DFT results

Compound  Space group  Case  observed  Theory  Remark  Result
MgGeO$_2$  No. 12  -  -  vdW-DF-cx  -  calculated band gap 2.42 eV
SbTaSe$_4$  -  free-standing 2D crystal  -  DFT-PBEsol  -  calculated band gap 0.00 eV
gadolinium phosphide GdP  No. 225  -  -  r²SCAN+D3(BJ)  -  heat of formation -1.81 eV/atom
hafnium vanadium oxide HfVO$_4$  No. 4  +3% (010) biaxial strain  -  DFT-PBE  -  cell volume per atom 11.8 Å^3/atom
intermetallic NiAgCu$_2$  No. 160  uniaxially strained by +2% along [0001]  -  DFT-PBE  -  average transverse strain -0.507 %
V$_2$Sn$_2$S$_7$Se  No. 8  non-spin-polarized  -  DFT-PBE  -  cell volume per atom 22.8 Å^3/atom
L12 Ni3Fe  Pm-3m  -  ordered moment = 3 μB (for Fe, ordered alloy, approximate value, neutron scattering)  SCAN  -  density of electronic states g(E) within roughly 0.2 eV on either side of the Fermi level 0.575 states/eV per atom; ⟨v$_F$⟩ 3.980 10⁵ m/s; spin polarisation near the Fermi level -54.94 %; maximum local spin moment 3.163 μ_B
BSb  -  free-standing 2D crystal  -  DFT-PBEsol  -  EA 4.26 eV
Hg$_2$PBr  -  free-standing 2D crystal  -  hybrid DFT (HSE06)  -  calculated band gap 0.25 eV
Ga$_6$PAs$_5$  No. 8  -2.25% (001) biaxial strain, out-of-plane dimension fixed  -  HSE06@PBE  -  calculated band gap 1.44 eV
WSSe  No. 187  -  -  PBE+D3(BJ)  -  lowest Γ-point phonon frequency excluding acoustic modes (imaginary reported as negative) 19.54 1/cm
sodium tantalum niobium oxide Na$_2$TaNbO$_6$  No. 38  uniaxially strained by +2.4% along [010], zero transverse strain  -  MACE-MPA-0 (machine-learned potential)  -  elastic strain energy 4.913 meV atom⁻¹; axial stress under uniaxial loading (tensile positive) 4.870 GPa
intermetallic MnIrIn$_2$  No. 225  under 3 GPa  -  TPSS  doubtful  density of electronic states g(E) within roughly 0.2 eV on either side of the Fermi level 0.535 states/eV per atom; spin polarisation near the Fermi level -29.24 %
scandium indium gallium oxide Sc$_2$InGaO$_6$  No. 187  -  -  DFT-PBE  -  orientationally averaged effective hole mass (harmonic average) 1.276 m_0
PrNi6Ge6  P6/mmm  -  -  DFT-PBE  4f levels left out  calculated E$_g$ sampled on the k-grid (possibly larger than the full-zone gap, set to 0 when less than 0.1 eV) 0.00 eV
indium gallium yttrium nitride In$_2$GaYN$_4$  No. 6  under 3 GPa  -  DFT (LDA)  -  calculated min. direct gap 0.796 eV